Simulation summary

formula & space group & system & theory & remark & result \\
\hline
gas-phase ligand exchange between SiCl(CH$_3$)$_3$ and BH$_3$ to form SiHCl(CH$_3$)$_2$ and BH$_2$CH$_3$ & - & - & transition-state theory with Eckart tunneling on CCSD(T)//ωB97X-D3(BJ) & not checked against measurements & log₁₀ of the rate coefficient in cm³ molecule⁻¹ s⁻¹ at 100 °C in the high-pressure limit -22.7; log₁₀ of the rate coefficient in cm³ molecule⁻¹ s⁻¹ at 200 °C in the high-pressure limit -20.8; log₁₀ of the rate coefficient in cm³ molecule⁻¹ s⁻¹ at 300 °C in the high-pressure limit -19.6; log₁₀ of the rate coefficient in cm³ molecule⁻¹ s⁻¹ at 400 °C in the high-pressure limit -18.7 \\
amorphous Si$_3$N$_4$ surface terminated with 4.3 NH$_2$ and 4.3 NH per nm² & - & etch step (*N)3Si(NH2) + HF(g) + H2O(g) → (*N)3SiF + H2O(g) + NH3(g) (HF replacing NH2, with H2O as the proton's relay), Si site, reactant r(Si-N) = 1.73, 1.73, 1.79, 1.79 Å, rupture of the 1.73 Å bond, A$_{cell}$ = 1.16 nm² & HSE06-D3(BJ)//r2SCAN+rVV10 & not checked against measurements; one patch of a glass that a learned potential made; one site of one small amorphous model; the surface is metastable, as it has a lower form & co-adsorption energy of the two reactant molecules (negative if bound) -1.69 eV \\
tetragonal MoSi$_2$ (molybdenum silicide) & I4/mmm, no. 139 & Cr substituting for Mo ($\mathrm{Cr_{Mo}}$) & PBEsol + defect scattering theory & not checked against measurements; only the initial slope, as a whole at.% may add far less; may not be converged with the cell's size & average residual resistivity per at.% over crystal directions, dilute limit 1.74 μΩ cm per at.% \\
InP (indium phosphide) & - & Cu substituting for In ($\mathrm{Cu_{In}}$), -2 charge state, 1 × 10²⁰ defects per cm³, excluding phonon scattering by free carriers & PBEsol (partly with r2SCAN force constants) + T-matrix and Boltzmann transport & the same calculation in r2SCAN missed its lab check on dopants that give free carriers; the defect's scattering is probably a little low; the change in the bonds probably reaches beyond the atoms calculated & lattice thermal conductivity at 300 K with defect scattering from force-constant changes only 35.7 W/mK \\